Calculated properties

formula	symmetry	method	remark	result
TlMgGaF6	Imma	HSE06 hybrid DFT	-	calculated band-gap energy 6.7 eV
K2 Mg1 Se4 Sn1	No. 121	r2SCAN+rVV10	-	C11 47.0 GPa; C12 13.0 GPa; C13 10.9 GPa; C33 79.5 GPa; C44 13.9 GPa; C66 13.1 GPa
Cr2 S6 Tl2 U1	No. 12	r2SCAN meta-GGA	-	energy above the convex hull 28 meV per atom; atomization energy per atom 4.23 eV atom⁻¹; theoretical density 5.91 g/cc; formation energy per atom including spin-orbit coupling -1.080 eV atom⁻¹
Sc2CoAl3	P63/mmc	r2SCAN meta-GGA	-	CIELAB lightness L* 80; CIE a* 0.00; yellowness (b*) 4; CIE 1976 a,b chroma 4
C14H12BBrN2O2	No. 12	r2SCAN+rVV10	-	ΔEf -0.2 eV atom⁻¹
Cu1 Ni3 Pd1	No. 12	r2SCAN meta-GGA	-	ħω_p 5.17 eV; root-mean-square Fermi velocity 3.58 ×10⁵ m/s; resistivity–mean free path product (ρλ) 9.85 ×10⁻¹⁶ Ω m²; minimum plasma energy ħω_p 4.91 eV; ħω_p (max) 5.62 eV; best-axis ρλ 7.95 ×10⁻¹⁶ Ω m²
RbPuO3Cl	P21/m	HSE06 hybrid DFT	-	calculated band-gap energy 2.8 eV
HoReB4	Pbam	r2SCAN meta-GGA	-	imaginary part of the dielectric constant due to interband transitions at 3 eV 13; imaginary part of the dielectric constant due to interband transitions at 5 eV 11
Al1 Ga1 Zr1	No. 62	r2SCAN meta-GGA	-	closest Ga–Al contact distance 2.52 Å; closest Zr–Ga contact distance 2.84 Å
Ag2 Nb3	No. 139	r2SCAN meta-GGA	-	real dielectric function ε1(633 nm) 2.0; imaginary part of the relative permittivity at 633 nm 30
Tb (terbium)	No. 194	r2SCAN meta-GGA	-	ħω_p 2.80 eV; root-mean-square Fermi velocity 3.15 ×10⁵ m/s; resistivity–mean free path product (ρλ) 21.2 ×10⁻¹⁶ Ω m²; minimum plasma energy ħω_p 1.49 eV; ħω_p (max) 3.27 eV; best-axis ρλ 16.4 ×10⁻¹⁶ Ω m²
Co4 Ge1 Y1	No. 65	r2SCAN meta-GGA	-	principal EFG component Vzz at the Y site -9.13 ×10²¹ V/m²; quadrupole asymmetry parameter for yttrium 0.82; principal EFG component Vzz at the Ge site 1.30 ×10²¹ V/m²; quadrupole asymmetry parameter for germanium 0.93; Ge quadrupolar coupling constant CQ (absolute value) 6.15 MHz; highest ν_NQR(Ge) 0.950 MHz
Al6 Ga12 In1	No. 166	r2SCAN meta-GGA	-	electron occupation of the 5s subshell per indium atom 1.1; band center ε_5s − EF of occupied In states -5.10 eV; electron occupation of the 5p subshell per indium atom 1.7; band center ε_5p − EF of occupied In states -3.39 eV; electron occupation of the 4s subshell per gallium atom 1.1; band center ε_4s − EF of occupied Ga states -5.79 eV
Au1 Ca4 Ga1	No. 15	r2SCAN meta-GGA	-	average Bader charge of Ca 1.22 e; average Bader charge of Au -2.62 e; average Bader charge of Ga -2.27 e
C2H7CeO8S	No. 2	r2SCAN+rVV10	One compound that might be among its lowest competing phases, Ce2(SO4)3·4H2O (space group P2_1/c, with 116 atoms in its primitive cell), went uncalculated, so the energy above the hull may be too low	energy above the convex hull 34 meV per atom
Ba1 Ca1 O12 P4	No. 14	r2SCAN meta-GGA	-	bulk modulus B 42 GPa